DFT results

rev-vdW-DF2 run on bilayer of GaSe-type GaInTe2 (Te-In-Ga-Te from the bottom) on GaSe-type GaInTe2 (Te-Ga-In-Te from the bottom) in AbbA CbbC stacking, stacking written from the bottom layer up, anion sites capitalized (remark: not checked against measurements; sensitive to the choice of valence shells) finished: ΔE relative to AbbA BaaB stacking = -2.82 meV per unit cell, interlayer separation measured between the facing planes of atoms = 3.245 Å
DFT (LDA) run on bilayer of GaSe-type Ga2SSe (S-Ga-Ga-Se from the bottom) on GaS in AbbA CbbC stacking, stacking order: bottom → top, anions: uppercase, in-plane lattices: strained to match (remark: not checked against measurements) finished: ΔE relative to AbbA BaaB stacking = 0.92 meV per unit cell, interlayer separation measured between the facing planes of atoms = 2.965 Å, ΔV (top vacuum − bottom vacuum) = 209.5 mV, ω_shear (rigid layers) = 17.0 cm⁻¹, rigid-layer breathing mode frequency = 26.6 cm⁻¹